DFT results

rev-vdW-DF2 run on (CH3)2NNH2 adsorbed on Ru(0001) precovered with 1.9 chd per nm², 1.59 nm² cell, chd: 1,3-cyclohexadiene (remark: this method missed its lab check on clean surfaces; the clean surface's cell may differ in width) finished: ΔΔE_ads vs. clean surface (positive = weaker binding) = 0.52 eV
RPBE//rev-vdW-DF2 run on Al(CH3)3 adsorbate on Al-terminated Al3Ti(110) bearing 10.0 Cl atoms nm⁻², 1.4 nm² cell (remark: the same calculation in rev-vdW-DF2 missed its lab check on clean surfaces; the surface itself rearranges; an adsorbed state may be short-lived; the layer has a lower arrangement that the search missed; may include a further rebuilding of the surface; it binds differently on the clean surface) finished: ΔΔE_ads vs. clean surface (positive = weaker binding) = 0.24 eV
optB88-vdW//rev-vdW-DF2 run on SiHI2 on PF3-covered, Si-terminated CoSi2(111) (PF3 coverage 1.8 nm⁻²), 1.12 nm² cell (remark: the same calculation in rev-vdW-DF2 missed its lab check on clean surfaces; an adsorbed state may be short-lived) finished: ΔΔE_ads vs. clean surface (positive = weaker binding) = -0.05 eV
optB88-vdW//rev-vdW-DF2 run on SiH3SiHSiH3 adsorbed on Co/Si-terminated CoSi(100) precovered with 1.9 (Cp) per nm², 1.56 nm² cell (remark: the same calculation in rev-vdW-DF2 missed its lab check on clean surfaces; the clean surface's cell may differ in width) finished: ΔΔE_ads vs. clean surface (positive = weaker binding) = 0.27 eV
RPBE//rev-vdW-DF2 run on SiH2I on Si-terminated Mo3Si(110) with 8.9 preadsorbed Si atoms per nm², 1.35 nm² cell (remark: the same calculation in rev-vdW-DF2 missed its lab check on clean surfaces; an adsorbed state may be short-lived; the clean surface was searched harder than the layer) finished: ΔΔE_ads vs. clean surface (positive = weaker binding) = 0.42 eV
RPBE//rev-vdW-DF2 run on Al(CH3CH(CH2)CH3)3 adsorbed on Al-terminated RuAl(100) precovered with 1.9 tmm per nm², 1.61 nm² cell, tmm: trimethylenemethane (remark: the same calculation in rev-vdW-DF2 missed its lab check on clean surfaces; it binds differently on the clean surface) finished: ΔΔE_ads vs. clean surface (positive = weaker binding) = 0.37 eV
r2SCAN+rVV10//rev-vdW-DF2 run on SiH3CH3 on Ru/Si-terminated RuSi(110) (CsCl type) with 14.4 Si/nm² precoverage, 0.97 nm² cell (remark: the same calculation in rev-vdW-DF2 missed its lab check on clean surfaces; it may split as it lands; it binds differently on the clean surface) finished: ΔΔE_ads vs. clean surface (positive = weaker binding) = 1.56 eV
optB88-vdW//rev-vdW-DF2 run on TaCl5 adsorbate on Al-terminated Al3Ta(110) bearing 4.3 I atoms nm⁻², 1.4 nm² cell (remark: the same calculation in rev-vdW-DF2 missed its lab check on clean surfaces; it binds differently on the clean surface) finished: ΔΔE_ads vs. clean surface (positive = weaker binding) = 1.42 eV
RPBE//rev-vdW-DF2 run on H_ad on acac/Ir(211) with an acac areal density of 1.6 nm⁻², 1.82 nm² cell, acac: acetylacetonate (remark: the same calculation in rev-vdW-DF2 missed its lab check on clean surfaces; the layer has a lower arrangement that the search missed; the search may have missed a lower arrangement of the layer; the clean surface's cell may differ in width) finished: ΔΔE_ads vs. clean surface (positive = weaker binding) = 0.03 eV
optB88-vdW//rev-vdW-DF2 run on Sc(Me-amd)3 adsorbed on Al/Sc-terminated Al3Sc(111) precovered with 15.3 Al per nm², 2.03 nm² cell, Me-amd: N,N'-dimethylacetamidinate (remark: the same calculation in rev-vdW-DF2 missed its lab check on clean surfaces; the surface itself rearranges; the layer rearranges into a higher form than its reference, and a lower one may exist; it binds differently on the clean surface) finished: ΔΔE_ads vs. clean surface (positive = weaker binding) = -0.65 eV
optB88-vdW//rev-vdW-DF2 run on HCOOH on Rh(111) in the presence of preadsorbed EtCp (1.9 ligands/nm²), 1.57 nm² cell (remark: the same calculation in rev-vdW-DF2 missed its lab check on clean surfaces; an adsorbed state may be short-lived; the clean surface's cell may differ in width) finished: ΔΔE_ads vs. clean surface (positive = weaker binding) = 0.06 eV
RPBE//rev-vdW-DF2 run on SiH3N(CH3)2 adsorbed on Si-terminated tetragonal MoSi2(112) precovered with 4.0 N(CH3)2 per nm², 1.24 nm² cell (remark: the same calculation in rev-vdW-DF2 missed its lab check on clean surfaces; it binds differently on the clean surface) finished: ΔΔE_ads vs. clean surface (positive = weaker binding) = 0.48 eV
optB88-vdW//rev-vdW-DF2 run on SiH3Cl adsorbed on Si-terminated PtSi(011) (axes b < a < c) precovered with 17.7 Pt per nm², 1.58 nm² cell (remark: the same calculation in rev-vdW-DF2 missed its lab check on clean surfaces; an adsorbed state may be short-lived; it may split as it lands; it binds differently on the clean surface) finished: ΔΔE_ads vs. clean surface (positive = weaker binding) = -0.24 eV
optB88-vdW//rev-vdW-DF2 run on RhCl(CO)2 adsorbed on Si-terminated MnP-type RhSi(011) (axes b < a < c) precovered with 7.6 Cl per nm², 1.58 nm² cell (remark: the same calculation in rev-vdW-DF2 missed its lab check on clean surfaces; the layer rearranges into a higher form than its reference, and a lower one may exist; an adsorbed state may be short-lived; it may split as it lands) finished: ΔΔE_ads vs. clean surface (positive = weaker binding) = 1.51 eV
RPBE//rev-vdW-DF2 run on SiH3N(CH3)2* on N(CH3)2-precovered Si-terminated t-WSi2(112) (4.0 N(CH3)2 per nm²), 1.24 nm² cell (remark: the same calculation in rev-vdW-DF2 missed its lab check on clean surfaces; it binds differently on the clean surface) finished: ΔΔE_ads vs. clean surface (positive = weaker binding) = 0.50 eV
r2SCAN+rVV10//rev-vdW-DF2 run on I adatom on N(CH3)2-precovered, Si-terminated TaSi2(10-12) (3.9 N(CH3)2 per nm²), 1.53 nm² cell (remark: the same calculation in rev-vdW-DF2 missed its lab check on clean surfaces; the surface itself rearranges) finished: ΔΔE_ads vs. clean surface (positive = weaker binding) = 0.32 eV
rev-vdW-DF2 run on adsorbed AlCl3 on iPr-amd-precovered (1.2 nm⁻²) Al/Ni-terminated NiAl(110), 1.64 nm² cell, iPr-amd: N,N'-diisopropylacetamidinate (remark: this method missed its lab check on clean surfaces; the clean surface's cell may differ in width) finished: ΔΔE_ads vs. clean surface (positive = weaker binding) = 0.09 eV
r2SCAN+rVV10//rev-vdW-DF2 run on SiH3N(CH3)2 adsorbed on Si-terminated NbSi2(10-12) precovered with 16.3 F per nm², 1.53 nm² cell (remark: the same calculation in rev-vdW-DF2 missed its lab check on clean surfaces; the surface itself rearranges; it may split as it lands; an adsorbed state may be short-lived; the layer has a lower arrangement that the search missed; may include a further rebuilding of the surface; it binds differently on the clean surface) finished: ΔΔE_ads vs. clean surface (positive = weaker binding) = 1.31 eV
rev-vdW-DF2 run on C2/CoAl(110) adsorption system (Al/Co-terminated, 14.3 Al/nm² preadsorbed), 0.91 nm² cell (remark: this method missed its lab check on clean surfaces; an adsorbed state may be short-lived; the program warned about an electronic state) finished: ΔΔE_ads vs. clean surface (positive = weaker binding) = 0.35 eV
rev-vdW-DF2 run on Ni(CO)3 adsorbed on Si-terminated NiSi2(111) precovered with 15.6 Si per nm², 1.15 nm² cell (remark: this method missed its lab check on clean surfaces; it binds differently on the clean surface) finished: ΔΔE_ads vs. clean surface (positive = weaker binding) = 0.17 eV
r2SCAN+rVV10//rev-vdW-DF2 run on SiH2Cl2 adsorbed on an IrSi(011) slab (axes b < a < c), Si-terminated and precovered with 10.2 F per nm², 1.57 nm² cell (remark: the same calculation in rev-vdW-DF2 missed its lab check on clean surfaces; the surface itself rearranges; the layer rearranges into a lower form than its reference; an adsorbed state may be short-lived; it may split as it lands; the layer has a lower arrangement that the search missed; the search may have missed a lower arrangement of the layer; may include a further rebuilding of the surface; it binds differently on the clean surface) finished: ΔΔE_ads vs. clean surface (positive = weaker binding) = 0.32 eV
RPBE//rev-vdW-DF2 run on SiH3 adsorbed on Mo(110) precovered with 2.3 (Cp) per nm², 1.75 nm² cell (remark: the same calculation in rev-vdW-DF2 missed its lab check on clean surfaces; the clean surface's cell may differ in width) finished: ΔΔE_ads vs. clean surface (positive = weaker binding) = 0.16 eV
rev-vdW-DF2 run on NiCp(NO) adsorbed on Ni-terminated δ-Ni2Si(100) (axes b < a < c) precovered with 22.9 Ni per nm², 1.05 nm² cell (remark: this method missed its lab check on clean surfaces; an adsorbate's ring lies on the surface, and has nearly left its metal) finished: ΔΔE_ads vs. clean surface (positive = weaker binding) = -0.85 eV
rev-vdW-DF2 run on Ti(CH3)Cl3 adsorbed on Si-terminated C54-TiSi2(111) precovered with 8.8 CH3 per nm², 1.36 nm² cell (remark: this method missed its lab check on clean surfaces; the surface itself rearranges; an adsorbed state may be short-lived; it may split as it lands; may include a further rebuilding of the surface; it binds differently on the clean surface) finished: ΔΔE_ads vs. clean surface (positive = weaker binding) = 0.68 eV
r2SCAN+rVV10//rev-vdW-DF2 run on SiH3SiH2SiH2 adsorbed at Ni/Si-terminated NiSi(111) with 1.9 nm⁻² of pre-adsorbed dmap, 1.54 nm² cell, dmap: 1-dimethylamino-2-propoxide (remark: the same calculation in rev-vdW-DF2 missed its lab check on clean surfaces; the layer has a lower arrangement that the search missed; the clean surface's cell may differ in width) finished: ΔΔE_ads vs. clean surface (positive = weaker binding) = 0.28 eV